When Ca₃Co₄Ge₄ (space group I4̄3m) is calculated with r²SCAN, the ρ_calc is 5.58 g/cm3, the signed distance to the hull of all other phases (positive above) is 19 meV/atom, the cohesive energy per atom is 4.13 eV per atom and the electronic DOS g(E_F) is 0.52 per eV per atom.
We ran r²SCAN on NbN (space group Fm-3m) and found that its ρ_calc is 8.27 g/cm3, its signed distance to the hull of all other phases (positive above) is 230 meV/atom, its cohesive energy per atom is 6.70 eV per atom and its electronic DOS g(E_F) is 0.43 per eV per atom. Experiment gives it a density of 8.47 g/cm³ (cubic, 298 K) and a cohesive energy of 7.405 eV per atom (NaCl type).
We ran r²SCAN+rVV10 on NbTe₄ (space group P4/mcc) and found that its ρ_calc is 6.80 g/cm3, its signed distance to the hull of all other phases (positive above) is 18 meV/atom, its cohesive energy per atom is 3.72 eV per atom and its electronic DOS g(E_F) is 0.29 per eV per atom.
When DyPtAs (space group P6₃/mmc) is calculated with r²SCAN, the ρ_calc is 11.97 g/cm3, the signed distance to the hull of all other phases (positive above) is -17 meV/atom and the electronic DOS g(E_F) is 0.22 per eV per atom.
When NaInBr4 (space group P212121) is calculated with r²SCAN, the ρ_calc is 3.80 g/cm3, the signed distance to the hull of all other phases (positive above) is 23 meV/atom and the cohesive energy per atom is 2.73 eV per atom.
We ran r²SCAN on Ti₃Pd₅ (space group P4/mmm) and found that its ρ_calc is 9.14 g/cm3, its signed distance to the hull of all other phases (positive above) is -2 meV/atom, its cohesive energy per atom is 4.95 eV per atom and its electronic DOS g(E_F) is 0.57 per eV per atom.
We ran GGA-PBEsol on AgCd₂AlS₄ (space group I4̄2m) and found that its ρ_calc is 4.47 g/cm3 and its signed distance to the hull of all other phases (positive above) is 1 meV/atom.
We ran r²SCAN on SiPN₃ (space group Cc) and found that its ρ_calc is 2.99 g/cm3, its signed distance to the hull of all other phases (positive above) is 8 meV/atom and its cohesive energy per atom is 5.30 eV per atom.
We ran r²SCAN on ThFe2Al (space group Pmma) and found that its ρ_calc is 8.47 g/cm3, its signed distance to the hull of all other phases (positive above) is 2 meV/atom, its cohesive energy per atom is 4.91 eV per atom and its electronic DOS g(E_F) is 0.58 per eV per atom.
When Ca₂Cu₃O₅ (space group Cmmm) is calculated with r²SCAN+rVV10, the ρ_calc is 5.03 g/cm3, the signed distance to the hull of all other phases (positive above) is 34 meV/atom and the cohesive energy per atom is 4.89 eV per atom.
We ran r²SCAN+rVV10 on Sc4Sb3Te (space group Cmmm) and found that its ρ_calc is 5.55 g/cm3, its signed distance to the hull of all other phases (positive above) is 8 meV/atom, its cohesive energy per atom is 4.65 eV per atom and its electronic DOS g(E_F) is 0.29 per eV per atom.
When Li2MnN2 (space group P-3m1) is calculated with r²SCAN, the ρ_calc is 3.91 g/cm3 and the signed distance to the hull of all other phases (positive above) is -6 meV/atom.
We ran r²SCAN on LaAu₂In₄ (space group Pnma) and found that its ρ_calc is 10.03 g/cm3, its signed distance to the hull of all other phases (positive above) is -5 meV/atom, its cohesive energy per atom is 3.47 eV per atom and its electronic DOS g(E_F) is 0.30 per eV per atom.
When Ca₆Si₂O (space group P2₁/c) is calculated with r²SCAN, the ρ_calc is 2.32 g/cm3, the signed distance to the hull of all other phases (positive above) is 67 meV/atom and the cohesive energy per atom is 3.77 eV per atom.
When elpasolite Cs₂AgBiCl₆ is calculated with optB86b-vdW, the ρ_calc is 4.25 g/cm3 and the signed distance to the hull of all other phases (positive above) is -12 meV/atom.
When Li₄GaF₇ (space group F4̄3m) is calculated with r²SCAN+rVV10, the ρ_calc is 2.80 g/cm3, the signed distance to the hull of all other phases (positive above) is 51 meV/atom and the cohesive energy per atom is 4.40 eV per atom.
When LiAgMgI₄ (space group I4̄) is calculated with r²SCAN, the ρ_calc is 4.13 g/cm3, the signed distance to the hull of all other phases (positive above) is 21 meV/atom and the cohesive energy per atom is 2.59 eV per atom.
When BaAg₂SiS₄ (space group I222) is calculated with r²SCAN+rVV10, the ρ_calc is 4.67 g/cm3, the signed distance to the hull of all other phases (positive above) is -25 meV/atom and the cohesive energy per atom is 4.28 eV per atom.
We ran r²SCAN on Y3Ni3Cu (space group Cmcm) and found that its ρ_calc is 6.52 g/cm3, its signed distance to the hull of all other phases (positive above) is 2 meV/atom, its cohesive energy per atom is 4.66 eV per atom and its electronic DOS g(E_F) is 0.62 per eV per atom.
When Ti₃CoN (space group Cmcm) is calculated with r²SCAN, the ρ_calc is 5.71 g/cm3, the signed distance to the hull of all other phases (positive above) is 36 meV/atom, the cohesive energy per atom is 5.70 eV per atom and the electronic DOS g(E_F) is 0.43 per eV per atom.
When HfRuGe (space group P6̄2m) is calculated with r²SCAN, the ρ_calc is 12.04 g/cm3, the cohesive energy per atom is 6.31 eV per atom and the electronic DOS g(E_F) is 0.358 per eV per atom.
When B33 ZrNi (space group Cmcm) is calculated with r²SCAN+rVV10, the ρ_calc is 7.60 g/cm3, the signed distance to the hull of all other phases (positive above) is -65 meV/atom, the cohesive energy per atom is 5.90 eV per atom and the electronic DOS g(E_F) is 0.48 per eV per atom. As measured, ZrNi (Cmcm) has a cohesive energy of 5.88 eV per atom (B33 (CrB type)).
When WMoO₄ (space group Cmmm) is calculated with r²SCAN+U, the ρ_calc is 8.07 g/cm3.
When Zn₃BeSe₄ (space group I4̄2m) is calculated with r²SCAN+rVV10, the ρ_calc is 5.16 g/cm3 and the cohesive energy per atom is 3.32 eV per atom.